At the DFT (PBEsol) level, a (001) slab of Ru in Fm-3m, no. 225 (3.8 Å thick film) shows a density of states within about 0.2 eV of the Fermi level of 1.859 states/eV per atom. According to RPBE, a (010) slab of HfTiSi4 in Amm2, no. 38 (3.6 Å thick film) has a density of states within about 0.2 eV of the Fermi level of 0.928 states/eV per atom. According to r2SCAN meta-GGA, the (100) surface of Co3Al8 in C2/m (4.0 Å film) has a density of states within about 0.2 eV of the Fermi level of 0.921 states/eV per atom. According to DFT (PBE), a (311)-oriented film of Al (~11 Å thick, outermost Al replaced by Ag) (remark: doubtful) has a density of states within about 0.2 eV of the Fermi level of 0.387 states/eV per atom. At the DFT (PBE) level, the (111) surface of NiSi2 in Fm-3m (9.3 Å film) shows a density of states within about 0.2 eV of the Fermi level of 0.316 states/eV per atom. At the DFT (PBEsol) level, NiAs-type VP in P63/mmc, no. 194 shows a density of states within about 0.2 eV of the Fermi level of 0.611 states/eV per atom. At the PBE+D3(BJ) level, a 2D slab of NbSnS4 in P2/m, no. 10 (2 monolayers) shows a density of states within about 0.2 eV of the Fermi level of 0.435 states/eV per atom. According to AM05, TiNbRu2 in P4/mmm has a density of states within about 0.2 eV of the Fermi level of 0.748 states/eV per atom and a mean Fermi velocity of 3.558 10⁵ m/s. According to DFT (PBE), the (010) surface of NaLaAg2Zn2 in Cm (7.0 Å film) has a density of states within about 0.2 eV of the Fermi level of 0.584 states/eV per atom. At the DFT (PBEsol) level, a (001) slab of AuCuSn2 in Pnnm, no. 58 (8.6 Å thick film) (remark: doubtful) shows a density of states within about 0.2 eV of the Fermi level of 0.362 states/eV per atom. According to DFT (PBEsol), a (110) slab of WMo6 in C2/m, no. 12 (4.3 Å thick film) has a density of states within about 0.2 eV of the Fermi level of 1.216 states/eV per atom. At the DFT-LDA level, a 2D slab of Bi2Te3-type In2Te3 in R-3m, no. 166 (2 monolayers) shows a density of states within about 0.2 eV of the Fermi level of 0.371 states/eV per atom. According to r2SCAN meta-GGA, a (11-20) slab of Mo3CrN4 in P-6m2, no. 187 (4.2 Å thick film) (remark: doubtful) has a density of states within about 0.2 eV of the Fermi level of 0.414 states/eV per atom. At the DFT (PBE) level, a (110) slab of ScTaMnCo in P4mm, no. 99 (4.3 Å thick film) (remark: doubtful) shows a density of states within about 0.2 eV of the Fermi level of 1.181 states/eV per atom. At the r2SCAN meta-GGA level, a (10-11) slab of Co6MoSi6 in P6/mmm, no. 191 (3.7 Å thick film) shows a density of states within about 0.2 eV of the Fermi level of 0.979 states/eV per atom. According to DFT-LDA, a (100) slab of NbS2 in P42/mnm, no. 136 (6.0 Å thick film) has a density of states within about 0.2 eV of the Fermi level of 0.604 states/eV per atom.